First-principles data

M-phase (P21/c) Hf0.5Zr0.5O2 (-101) film with 8 layers of metal ions and vacuum on both sides, alternating Hf/Zr planes, 1 extra O in peroxide form per face per 35 Å² cell / r2SCAN+rVV10 (remark: not checked against measurements; the k-mesh can miss a band edge) / electron affinity Eea of the termination with the higher vacuum energy, using the bulk conduction band edge 4.01 eV / electron affinity χ of the lower-E_vac face, referenced to the bulk conduction band minimum 2.84 eV
freestanding (100)-oriented antipolar Pbca HfO2 thin film with a thickness of 2 cation layers, clean slab, indexed to a 10.0 × 5.2 × 5.0 Å bulk cell / HSE06 on r2SCAN+rVV10 geometries (remark: not checked against measurements; the k-mesh can miss a band edge) / Eea relative to the bulk conduction-band edge (mean of both sides) 2.22 eV
free-standing (112) slab of tetragonal (P42/nmc) ZrO2 with 8 cation layers, planes indexed using lattice constants 3.6, 3.6, 5.2 Å, after adsorption of 2 H2O on each face of the 37 Å² cell / r2SCAN+rVV10 (remark: not checked against measurements; it may have no barrier to the lower form; sensitive to the arrangement of H; only metastable; the k-mesh can miss a band edge) / Eea relative to the bulk conduction-band edge (mean of both sides) 2.40 eV